Calculated properties

Formula & Symmetry & System & Functional & Remark & Result \\
\hline
sinoite (Si$_{2}$ON$_{2}$) & - & aluminum incorporated on the silicon sublattice & HSE06 & a lower state may be missing; a charge may not be stable; the host's gap may be too narrow; not checked against measurements & ε(0/+) − E$_{v}$ 0.07 eV; E$_{c}$ − ε(0/+) 6.52 eV \\
zinc-blende SiC & - & phosphorus at an interstitial site & DD-RSH-CAM & a lower state may be missing; this method missed its lab check & ε(0/+) − E$_{v}$ 1.95 eV; E$_{c}$ − ε(0/+) 0.50 eV \\
ordered Hf$_{0.5}$Zr$_{0.5}$O$_{2}$ & P$\bar{1}$, No. 2 & boron incorporated on the oxygen sublattice, an ordered alloy, on the 2i site with 1 Hf + 2 Zr + 1 O neighbours at a mean 2.20 Å & HSE06 & the host's gap may be too narrow & ε(+/3+) − E$_{v}$ 3.69 eV; E$_{c}$ − ε(+/3+) 1.76 eV; ε(−/+) − E$_{v}$ 4.56 eV; E$_{c}$ − ε(−/+) 0.89 eV; ε(3−/−) − E$_{v}$ 4.72 eV; E$_{c}$ − ε(3−/−) 0.73 eV \\
o-HfO$_{2}$ & Pca2$_{1}$, No. 29 & titanium incorporated on the hafnium sublattice & r2SCAN with HSE06 band edges & less sure for a partly filled d or f shell; the carriers may be the host's own; a charge may not be stable; the host's gap may be too narrow; this method missed its lab check & ε(0/2+) − E$_{v}$ 0.75 eV; E$_{c}$ − ε(0/2+) 5.34 eV \\
tetragonal ZrO$_{2}$ & - & palladium at an interstitial site & HSE06 & a lower state may be missing; less sure for a partly filled d or f shell; the host's gap may be too narrow; this method missed its lab check & ε(2+/4+) − E$_{v}$ 2.05 eV; E$_{c}$ − ε(2+/4+) 3.68 eV; ε(+/2+) − E$_{v}$ 3.02 eV; E$_{c}$ − ε(+/2+) 2.72 eV; ε(0/+) − E$_{v}$ 3.29 eV; E$_{c}$ − ε(0/+) 2.45 eV \\
Ga_S defect in a free-standing 2H-WS$_{2}$ monolayer & - & - & rev-vdW-DF2 & such values missed their lab check & ε(0/+) − E$_{v}$ 0.54 eV; E$_{c}$ − ε(0/+) 1.32 eV; (+1/0) charge transition level relative to the vacuum level -5.39 eV; ε(−/0) − E$_{v}$ 1.59 eV; E$_{c}$ − ε(−/0) 0.28 eV; (0/-1) charge transition level relative to the vacuum level -4.34 eV \\
ZnInGaO4 & R3m & Pb on Zn's site & G0W0@r2SCAN + r2SCAN relaxation energies & spin-orbit coupling matters here, and is left out; the host's gap may be too narrow; not converged with the cell's size; not checked against measurements & ε(+/2+) − E$_{v}$ 2.31 eV; ε(0/+) − E$_{v}$ 2.57 eV \\
an adatom of S on free-standing monolayer MoS2 (2H) under 2% biaxial compression & - & - & rev-vdW-DF2 & such values missed their lab check & ε(−/0) − E$_{v}$ 2.06 eV; E$_{c}$ − ε(−/0) -0.25 eV; (0/-1) charge transition level relative to the vacuum level -4.01 eV \\